Calculated properties

With MACE-MPA-0 (machine-learned potential), we obtain for rhombohedral Sc₆MnZnN₂ in R32 an isotropic shear modulus μ (Hill approximation) of 44.09 GPa, an isotropic Young's modulus in the Voigt–Reuss–Hill (VRH) scheme of 115.1 GPa, a highest Γ-point phonon frequency of the simulation cell of 391.4 cm⁻¹, a ν (Hill average) of 0.306, a longitudinal sound velocity vl (polycrystalline) of 6.202 km/s and a speed of sound (shear waves, polycrystal) of 3.281 km/s.
With hybrid DFT (HSE06), we obtain for monoclinic Nb₄SnAuC₂ in C2/m a density of states within about 0.4 eV of the Fermi energy of 0.286 states/eV per atom.
Calculations on a neutral magnesium vacancy (next to 2 Cu and 10 Mg) in hexagonal Mg₁₄NbCu in P-6m2 (cell size N_atoms = 48) with AM05 yield a density of states within about 0.4 eV of the Fermi energy of 0.453 states/eV per atom.
Calculations on the (110) surface of cubic Li₂NiIn in F-43m (film thickness 4.3 Å) with DFT (PBEsol) yield a density of states within about 0.2 eV of the Fermi energy of 0.461 states/eV per atom.
With DFT-LDA, we obtain for a substitutional zirconium impurity at the calcium site in tetragonal CaMgLa₂ in P4/mmm (site fraction 1/8) a density of states within about 0.4 eV of the Fermi energy of 1.354 states/eV per atom.
With MS1, we obtain for Mg4MnNi7 in C2221 (middle pair) (remark: doubtful: it includes the strain energy of another functional's geometry) a defect pairing energy (negative when pairing is favourable) of 0.092 eV.
With hybrid DFT (HSE06), we obtain for a neutral Sr vacancy in NaSrRu2O6 in Pmc21 (40-atom cell, from the pure elements) (remark: doubtful: it includes the strain energy of another functional's geometry) a defect formation enthalpy ΔHf of 7.58 eV.
With hybrid DFT (HSE06), we obtain for the (100) surface of Sc5SbSe4 in Immm (11.0 Å film) (remark: doubtful: it includes the strain energy of another functional's geometry) a γ_surf of 0.38 J m-2.
With hybrid DFT (HSE06), we obtain for the (100) surface of Zr2Ge in I4/mmm (7.8 Å film) a density of states within about 0.2 eV of the Fermi energy of 0.880 states/eV per atom.
Calculations on Fe2GeSi in P4/mmm with DFT-LDA (remark: doubtful: the average over energy may be far from the value at the Fermi level itself, and can even change the other way) yield a density of states within about 0.4 eV of the Fermi energy of 0.527 states/eV per atom.
Calculations on a neutral selenium vacancy (site 1 of 3) in trigonal W₃VS₅Se₃ in P3m1 (cell size N_atoms = 36) with rVV10 yield a density of states within about 0.4 eV of the Fermi energy of 0.179 states/eV per atom, a spin polarisation of the electronic states near the Fermi level of -8.27 %, a total spin magnetic moment of the cell of 0.963 Bohr magnetons and a largest atomic spin magnetic moment of 0.277 Bohr magnetons.
With DFT (PBEsol), we obtain for the (110) surface of tetragonal Au₅Cu in P4/mmm (film thickness 8.1 Å) a work function φ of 5.13 eV.
Calculations on PtAu4Ag4 in I4/mmm with HSEsol yield a density of states within about 0.2 eV of the Fermi energy of 0.223 states/eV per atom.
With DFT (r2SCAN), we obtain for rhombohedral Ir₈SiO₁₅ in R3 (near pair) (remark: doubtful: it includes the strain energy of another functional's geometry) a defect pairing energy (negative when pairing is favourable) of 2.270 eV.
Calculations on the (110) surface of triclinic CsTiSeS₂ in P-1 (film thickness 10.3 Å) with DFT (PBEsol) yield a conduction band minimum below the vacuum level of 3.70 eV.
Calculations on monoclinic CaCu₃Si₂Ge₂O₁₂ in C2/m with DFT-LDA yield a largest atomic spin magnetic moment of 0.582 Bohr magnetons.